DFT results

DFT-PBEsol run on rhombohedral intermetallic Lu₄RuAuAg₂ in R-3m finished: DOS within ~0.2 eV of EF = 0.540 states/eV per atom
PW91 run on cubic BaPbO3 in Pm-3m (remark: doubtful) finished: DOS within ~0.2 eV of EF = 0.112 states/eV per atom
DFT-r2SCAN run on TiNi2In in Fm-3m, +1.5% biaxial strain in the (001) plane, other dimensions held finished: DOS within ~0.2 eV of EF = 0.847 states/eV per atom, average vF = 2.981 10⁵ m/s, strain energy Es = 6.098 meV atom⁻¹, half-trace of the in-plane stress tensor (compression negative) = 4.867 GPa
DFT-PBE run on tetragonal tungsten vanadium oxide (WVO₄) in I-4m2, at 5 gigapascals finished: DOS within ~0.2 eV of EF = 0.321 states/eV per atom
DFT-PBEsol run on orthorhombic intermetallic MoAg in Cmmm, -1% axial strain in the [001] direction finished: DOS within ~0.2 eV of EF = 0.729 states/eV per atom
DFT (LDA) run on cubic intermetallic AuCd₃ in Pm-3m, +1.6% isotropic strain within the (001) plane finished: DOS within ~0.2 eV of EF = 0.298 states/eV per atom
DFT-r2SCAN run on orthorhombic intermetallic NbW₅IrPt in Pmm2 finished: DOS within ~0.2 eV of EF = 0.947 states/eV per atom
rSCAN run on orthorhombic tantalum vanadium nitride (TaVN₂) in Imm2, at the lattice parameters of TaNbN₂ finished: DOS within ~0.2 eV of EF = 0.074 states/eV per atom
AM05+SOC run on PbSnPBi in R3m finished: DOS within ~0.2 eV of EF = 0.466 states/eV per atom, average vF = 6.032 10⁵ m/s
DFT-r2SCAN run on niobium molybdenum telluride (NbMoTe₄), free-standing 2D crystal, in-plane strain: +0.5%, biaxial finished: DOS within ~0.2 eV of EF = 0.331 states/eV per atom
DFT-PBEsol run on monoclinic intermetallic CuAl₇ in C2/m finished: DOS within ~0.2 eV of EF = 0.376 states/eV per atom
DFT-r2SCAN run on hexagonal ruthenium germanide (RuGe) in P6₃/mmc, initially NiAs-type finished: DOS within ~0.2 eV of EF = 0.529 states/eV per atom, energy relative to the P213 phase = 130.2 meV atom⁻¹
MS2 run on HfTa3C4 in C2/m finished: DOS within ~0.2 eV of EF = 0.281 states/eV per atom
DFT-PBEsol run on tetragonal intermetallic Cu₃In₄ in I4/mmm, +3% isotropic strain within the (100) plane finished: DOS within ~0.2 eV of EF = 0.377 states/eV per atom, strain energy Es = 8.085 meV atom⁻¹, half-trace of the in-plane stress tensor (compression negative) = 2.315 GPa
AM05 run on LaTe in Fm-3m, on the lattice of LaSe finished: DOS within ~0.2 eV of EF = 0.558 states/eV per atom, average vF = 7.599 10⁵ m/s
DFT-PBE run on R8 germanium finished: DOS within ~0.2 eV of EF = 0.117 states/eV per atom
DFT-PBEsol run on hexagonal MoWP₂I₂ in P-6m2 finished: DOS within ~0.2 eV of EF = 0.633 states/eV per atom
DFT (LDA) run on SnMoTe4, sheet finished: DOS within ~0.2 eV of EF = 0.567 states/eV per atom
rev-vdW-DF2 run on MoTi3NbN5 in I4mm finished: DOS within ~0.2 eV of EF = 0.485 states/eV per atom
PBEsol+D3 run on tetragonal LiZn₄PBi₂ in P4/mmm (remark: doubtful) finished: DOS within ~0.2 eV of EF = 0.182 states/eV per atom
revPBE run on orthorhombic PtPdGeSi in Pmc2₁ finished: DOS within ~0.2 eV of EF = 0.247 states/eV per atom
PBE+D3(BJ) run on hexagonal VMoS₂Se₂ in P-6m2 finished: DOS within ~0.2 eV of EF = 0.246 states/eV per atom, degree of spin polarisation around EF = -6.26 %, largest single-site spin moment (m_max) = 0.778 μ_B
DFT-PBEsol run on WMo3N4 in P-6m2, -4.5% uniaxial strain along [0001], other dimensions held finished: DOS within ~0.2 eV of EF = 0.353 states/eV per atom, strain energy Es = 56.32 meV atom⁻¹, σ (uniaxial, tension positive) = -41.45 GPa
SCAN run on rhombohedral ruthenium nickel silicide (RuNiSi₄) in R-3m finished: DOS within ~0.2 eV of EF = 0.339 states/eV per atom